Calculated properties

Fe2PbO4 spinel / HSE06 hybrid DFT (remark: not the ground state) / total magnetic moment per atom: 1.4 μB per atom